First-principles data

We ran r²SCAN on In2Al2BAs2P3 (space group #8) and found that its ΔE_mix vs. Cm In2Al2BP5 and Cm In2Al2BAs5 is -13.18 meV per atom.